With DFT (r2SCAN), we obtain for Ru2HfAl (space group Fm-3m) a shear modulus of 88 GPa and a Young's modulus of 231 GPa.

With r2SCAN+rVV10, we obtain for Rh4Ti3Te4 (space group I-42m) a shear modulus of 46 GPa and a Young's modulus of 124 GPa.

Calculations on KPdSe (space group P21/c) with DFT (r2SCAN) yield a shear modulus of 9 GPa and a Young's modulus of 23 GPa.

Calculations on Hf2C (space group P-3m1) with DFT (r2SCAN) yield a shear modulus of 65 GPa and a Young's modulus of 171 GPa.

With DFT (r2SCAN), we obtain for Ti4Ga2C3 (space group R-3m) a shear modulus of 51.4 GPa and a Young's modulus of 139 GPa.

Calculations on Ni8Cr2O11 (space group P-3) with r2SCAN+U yield a shear modulus of 109 GPa and a Young's modulus of 278 GPa.

With DFT (r2SCAN), we obtain for Mg3Pt5Be (space group P-62m) a shear modulus of 45 GPa and a Young's modulus of 123 GPa.

With DFT (r2SCAN), we obtain for Nd5NSe4 (space group R-3m) a shear modulus of 45 GPa and a Young's modulus of 115 GPa.

Calculations on Zr5ZnSn3 (space group P63/mcm) with DFT (r2SCAN) yield a shear modulus of 75 GPa and a Young's modulus of 184 GPa.

Calculations on RbZr2OTe2 (space group P4/mmm) with DFT (PBEsol) yield a shear modulus of 25 GPa and a Young's modulus of 64 GPa.

With r2SCAN+U, we obtain for Cu3Ta4O12 (space group C2/m) a shear modulus of 31 GPa and a Young's modulus of 83 GPa.

With DFT (r2SCAN), we obtain for Ta12C11Sb (space group P-3m1) a shear modulus of 163 GPa and a Young's modulus of 413 GPa.

With DFT (PBEsol), we obtain for AgNbO3 (space group R3c) a shear modulus of 33 GPa and a Young's modulus of 91 GPa.

With DFT (r2SCAN), we obtain for SmNi4In (space group F-43m) a shear modulus of 53 GPa and a Young's modulus of 142 GPa.

With DFT (r2SCAN), we obtain for AgNiO2 (space group Cm) a shear modulus of 35 GPa and a Young's modulus of 96 GPa.

With r2SCAN+rVV10, we obtain for CuSc2InS4 (space group P2/m) a shear modulus of 36 GPa and a Young's modulus of 91 GPa.

Calculations on HfW2O8 (space group P-3m1) with r2SCAN+U yield a shear modulus of 11 GPa and a Young's modulus of 31 GPa.

With DFT (r2SCAN), we obtain for Ba3Ta4O12 (space group I4/mmm) a shear modulus of 114 GPa and a Young's modulus of 289 GPa.

Calculations on Be3Ta2N4 (space group P63/mmc) with DFT (r2SCAN) yield a shear modulus of 225 GPa and a Young's modulus of 535 GPa.

Calculations on NaTi2SnB3 (space group P-3m1) with DFT (r2SCAN) yield a shear modulus of 49 GPa and a Young's modulus of 128 GPa.

Calculations on Sr3Ge2As4 (space group C2/c) with DFT (r2SCAN) yield a shear modulus of 32 GPa and a Young's modulus of 77 GPa.

Calculations on HfH2S (space group Pmmn) with DFT (r2SCAN) yield a shear modulus of 85.8 GPa and a Young's modulus of 211 GPa.

Calculations on RbAsS6 (space group P21/m) with r2SCAN+rVV10 yield a shear modulus of 6 GPa and a Young's modulus of 15 GPa.

Calculations on MgSc6C2O6 (space group Fmmm) with DFT (r2SCAN) yield a shear modulus of 113 GPa and a Young's modulus of 275 GPa.

Measurements on GeO2 (amorphous, glass) find a Young's modulus of 43.3 GPa. Measurements on GeO2 (tetragonal, P42/mnm) find a shear modulus of 150 GPa. With DFT-LDA, we obtain for alpha-quartz GeO2 a shear modulus of 23 GPa and a Young's modulus of 58 GPa.

With r2SCAN+rVV10, we obtain for Ge2SeS (space group P21/m) a shear modulus of 22 GPa and a Young's modulus of 52 GPa.

Calculations on Cd2Zn2PSeSBr (space group P2221) with DFT (r2SCAN) yield a shear modulus of 19 GPa and a Young's modulus of 52 GPa.

Calculations on Ba6Fe7O16Cl (space group I-42d) with r2SCAN+U+rVV10 yield a shear modulus of 29 GPa and a Young's modulus of 78 GPa.

Calculations on Pd3Pt3GeSb2 (space group P-62m) with DFT-LDA yield a shear modulus of 16 GPa and a Young's modulus of 47 GPa.

Calculations on GaTeI (space group P21/c) with DFT (r2SCAN) yield a shear modulus of 7 GPa and a Young's modulus of 18 GPa.

With DFT (r2SCAN), we obtain for Ni9Be2Ge2As2 (space group Fmm2) a shear modulus of 49 GPa and a Young's modulus of 133 GPa.

With DFT (r2SCAN), we obtain for Li8MgNi (space group R-3m) a shear modulus of 9 GPa and a Young's modulus of 23 GPa.